| Compound | Case | Method | Remark | Thermochemical threshold at 0 K [eV] |
|---|---|---|---|---|
| the gas-phase dissociative ionization e⁻ + C2F3Cl → CFCl + CF2⁺ + 2 e⁻ | parent molecule: chlorotrifluoroethylene | r2SCAN-D4//ωB97X-D3(BJ) | - | 14.75 |
| gas-phase dissociative ionization e⁻ + SeH(SiMe3) → Se(SiMe3) + H⁺ + 2 e⁻ | - | r2SCAN-D4//ωB97X-D3(BJ) | not checked against measurements | 16.84 |
| the gas-phase dissociative electron attachment e⁻ + MoCl5(NHMe) → MoCl4(NHMe) + Cl⁻ | - | r2SCAN-D4//ωB97X-D3(BJ) | not checked against measurements | -1.94 |
| the gas-phase dissociative electron attachment e⁻ + Hf(NMe2)(OH) → Hf(OH)⁻ + NMe2 | - | B2GP-PLYP-D3(BJ)//ωB97X-D3(BJ) | not checked against measurements | 4.16 |
| the gas-phase dissociative ionization e⁻ + InEt2Cl → InEtCl + C2H5⁺ + 2 e⁻ | - | ωB97M-V//ωB97X-D3(BJ) | not checked against measurements | 10.41 |
| gas-phase dissociative ionization e⁻ + SbCl2(SMe) → SbCl(SMe) + Cl⁺ + 2 e⁻ | - | CCSD(T)//ωB97X-D3(BJ) | not checked against measurements | 16.28 |
| the gas-phase dissociative ionization e⁻ + AlHMeCl → AlHCl⁺ + CH3 + 2 e⁻ | - | PBE0-D3(BJ)//ωB97X-D3(BJ) | not checked against measurements | 10.93 |
| electron-induced dipolar dissociation of gaseous InCl<sub>2</sub>(OH) into Cl⁻ and InCl(OH)⁺ | - | r2SCAN-D4//ωB97X-D3(BJ) | not checked against measurements | 8.10 |
| the gas-phase dissociative electron attachment e⁻ + CH2FCH=CH2 → CH2FCCH2 + H⁻ | parent molecule: 3-fluoropropene | ωB97M-V//ωB97X-D3(BJ) | not checked against measurements | 3.88 |
| the gas-phase dissociative electron attachment e⁻ + SnCl2I2 → SnCl2I⁻ + I | - | B2GP-PLYP-D3(BJ)//ωB97X-D3(BJ) | not checked against measurements | -1.64 |
| electron-induced dipolar dissociation of gaseous SnH<sub>3</sub>Cl into H⁻ and SnH<sub>2</sub>Cl⁺ | - | B2GP-PLYP-D3(BJ)//ωB97X-D3(BJ) | not checked against measurements | 10.38 |
| gas-phase dissociative ionization e⁻ + Mo(allyl)(CO)2 → Mo(CO)2⁺ + allyl + 2 e⁻ | - | r2SCAN-D4//ωB97X-D3(BJ) | not checked against measurements; a ground state's spin is unsure | 10.13 |
| the gas-phase dissociative electron attachment e⁻ + iPr-amd → CH3CNCH(CH3)2⁻ + NiPr | parent molecule: the neutral radical of the N,N'-diisopropylacetamidinato ligand | ωB97M-V//ωB97X-D3(BJ) | not checked against measurements | 2.80 |
| process WOBr<sub>3</sub>(g) + e⁻ → WOBr<sub>2</sub>(g) + Br⁺(g) + 2e⁻ | - | ωB97M-V//ωB97X-D3(BJ) | not checked against measurements; a ground state's spin is unsure | 14.76 |
| gas-phase dissociative electron attachment e⁻ + 1-C4F8 → CF3CF2CFCF + F⁻ | parent molecule: octafluoro-1-butene | PBE0-D3(BJ)//ωB97X-D3(BJ) | not checked against measurements | 2.11 |
| gas-phase dissociative electron attachment e⁻ + Fe(dmbd)(CO)2 → Fe(CO)2⁻ + dmbd | dmbd: 2,3-dimethylbutadiene | B2GP-PLYP-D3(BJ)//ωB97X-D3(BJ) | not checked against measurements; a ground state's spin is unsure; spin-contaminated | 1.39 |
| gas-phase electron-impact dissociative ionization CoH + e⁻ → H⁺ + Co + 2e⁻ | - | B2GP-PLYP-D3(BJ)//ωB97X-D3(BJ) | not checked against measurements; the double hybrid and the other functionals disagree; spin-contaminated; an electronic state is unsure | 15.42 |
| the gas-phase dissociative ionization e⁻ + MeSO3H → SO2(OH) + CH3⁺ + 2 e⁻ | parent molecule: methanesulfonic acid | B2GP-PLYP-D3(BJ)//ωB97X-D3(BJ) | not checked against measurements | 12.97 |
| gas-phase dissociative ionization e⁻ + SiMe(OEt) → Si(OEt)⁺ + CH3 + 2 e⁻ | - | ωB97M-V//ωB97X-D3(BJ) | not checked against measurements | 9.13 |
| gas-phase dissociative electron attachment e⁻ + TiCl3(OiPr) → TiCl3⁻ + OiPr | - | B2GP-PLYP-D3(BJ)//ωB97X-D3(BJ) | not checked against measurements | 2.45 |
| neutral loss of CF<sub>3</sub> on electron ionization of gaseous Te(CF<sub>3</sub>)<sub>2</sub> (products: Te(CF<sub>3</sub>)⁺ + CF<sub>3</sub> + 2 e⁻) | - | r2SCAN-D4//ωB97X-D3(BJ) | not checked against measurements | 11.19 |
| process InCl<sub>3</sub>(g) + e⁻ → InCl<sub>2</sub>(g) + Cl⁺(g) + 2e⁻ | - | ωB97M-V//ωB97X-D3(BJ) | not checked against measurements | 16.68 |
| the gas-phase dissociative ionization e⁻ + BCl(OH)2 → BCl(OH)⁺ + OH + 2 e⁻ | - | ωB97M-V//ωB97X-D3(BJ) | not checked against measurements | 13.26 |
| gas-phase dissociative ionization e⁻ + ZrCp2Me → ZrCpMe⁺ + Cp + 2 e⁻ | - | ωB97M-V//ωB97X-D3(BJ) | not checked against measurements | 10.49 |
| the gas-phase dissociative electron attachment e⁻ + MoHCl2 → MoHCl + Cl⁻ | - | r2SCAN-D4//ωB97X-D3(BJ) | not checked against measurements | 0.44 |
| the gas-phase dissociative ionization e⁻ + InMe2(NHMe) → InMe(NHMe) + CH3⁺ + 2 e⁻ | - | PBE0-D3(BJ)//ωB97X-D3(BJ) | not checked against measurements | 12.61 |
| gas-phase ion-pair formation e⁻ + CF3C≡CF → CF3⁺ + C2F⁻ + e⁻ | parent molecule: tetrafluoropropyne | B2GP-PLYP-D3(BJ)//ωB97X-D3(BJ) | not checked against measurements | 11.25 |
| gas-phase ion-pair formation e⁻ + Hf(NMe2)3(OMe) → Hf(NMe2)3⁺ + OCH3⁻ + e⁻ | - | r2SCAN-D4//ωB97X-D3(BJ) | not checked against measurements | 8.89 |
| loss of F⁻ from WHF<sub>5</sub> on gas-phase electron attachment to leave neutral WHF<sub>4</sub> | - | r2SCAN-D4//ωB97X-D3(BJ) | not checked against measurements | 1.40 |
| electron-induced dipolar dissociation of gaseous ScH<sub>2</sub>(NH<sub>2</sub>) into H⁻ and rearranged ScH(NH<sub>2</sub>)⁺ | - | CCSD(T)//ωB97X-D3(BJ) | not checked against measurements; a ground state's spin is unsure | 9.02 |
| the gas-phase dissociative electron attachment e⁻ + TeH(OEt) → TeH + OEt⁻ | - | r2SCAN-D4//ωB97X-D3(BJ) | not checked against measurements | 0.32 |
| gas-phase dissociative electron attachment e⁻ + ScCl2(SMe) → ScCl(SMe)⁻ + Cl | - | B2GP-PLYP-D3(BJ)//ωB97X-D3(BJ) | not checked against measurements; spin-contaminated | 4.26 |